Computed values

- LiMnPO4 in I-4: HSE06 calculated bandgap 4.93 eV
- RuNi2AgAl4 in P4/mmm: LDA lattice parameter a 4.142 angstrom, c lattice constant 5.965 angstrom, ρ 7.048 g/cm^3, mean distance to the closest neighbouring atom 2.533 angstrom
- γ-Sn3N4, at p = 3 GPa: r2SCAN (remark: doubtful) directional harmonic mean hole mass ⟨1/mh*⟩⁻¹ 0.837 m_e
- AuCuNiSn in Pmm2: PBEsol calculated bandgap 0.00 eV
- Sb4Se3S3 in Pmn21: LDA average volume per atom 24.7 A^3/atom
- ZrMoN2 in P-3m1, on the lattice of TiMoN2: PBEsol mean distance to the closest neighbouring atom 2.119 angstrom, average Zr-site bond length (6 nearest neighbors) 2.189 angstrom
- Ge2N2O in Imm2: PBEsol calculated bandgap 2.67 eV
- ordered Cd0.5Hg0.5Se in P3m1, under uniaxial strain of +2.4% in the [1-100] direction: optB88-vdW strain energy 1.709 meV per atom, uniaxial stress σ (positive in tension) 0.789 GPa
- InYAlN3 in P2_1: GW (G0W0 from PBE) calculated bandgap 3.05 eV
- Cu6STeCl2 in C2: PET-OMat-S (machine-learned potential) E_form -0.19 eV/atom
- Li4NiHg2Sn in R3m, under uniaxial strain of +1.6% in the [0001] direction: WC density of electronic states g(E) within roughly 0.2 eV on either side of the Fermi level 0.344 states/eV per atom
- TaNbC2 in P4/mmm: PET-MAD-S 1.6 (machine-learned potential) c44 86.13 GPa, ν (Hill average) 0.260, aggregate compressional wave velocity VP 6.121 km s⁻¹, speed of sound (shear waves, polycrystal) 3.485 km s⁻¹, Debye characteristic temperature from elastic data 515.4 K